Simulation summary

Compound, Case, Theory, Result
[Pt(NH2OH)(H2O)3]²⁺ in aqueous solution, "square planar, singlet, ligand bound by 1 amine N, protonated at O on N; ligand, in any protonation state: hydroxylamine", ωB97M-V/SMD//B3LYP-D4 with no outer waters, q_IAO(Pt) 0.91 e; total IAO charge on coordinated NH2OH 0.38 e; average intrinsic atomic orbital (IAO) charge per coordinated water molecule 0.24 e; most positive H atomic charge (IAO) 0.460 e
[Pt(C6H5N3)(OH)(H2O)2]⁺ in aqueous solution, "square planar, singlet, ligand bound by 1 ring N, protonated at ring N; ligand, in any protonation state: benzotriazole", ωB97M-V/SMD//B3LYP-D4 with no outer waters, q_IAO(Pt) 0.87 e; intrinsic atomic orbital charge on the benzotriazole ligand 0.30 e; average intrinsic atomic orbital (IAO) charge per coordinated water molecule 0.20 e; IAO partial charge of the OH ligand -0.57 e; most positive H atomic charge (IAO) 0.450 e
[Pt(C3H4N2)(H2O)3]²⁺ in aqueous solution, "square planar, singlet, ligand bound by 1 ring N, protonated at ring N; ligand, in any protonation state: pyrazole", ωB97M-V/SMD//B3LYP-D4 with no outer waters, q_IAO(Pt) 0.93 e; intrinsic atomic orbital charge on the pyrazole ligand 0.34 e; average intrinsic atomic orbital (IAO) charge per coordinated water molecule 0.24 e; most positive H atomic charge (IAO) 0.461 e